Simulation summary

Compound & Functional & Remark & Result \\
\hline
NbN(10-11) [P-6m2] deposited on Bi2Te3(0001) [R-3m] & r²SCAN+rVV10 & this method failed a lab check: work of separation & work of separation 1.80 J/m² \\
YOF(0001) [R-3m] deposited on La2O3(0001) [P-3m1] & r²SCAN+rVV10 & - & work of separation 1.55 J/m²; shortest distance across 2.38 Å; interface dipole 1.32 eV \\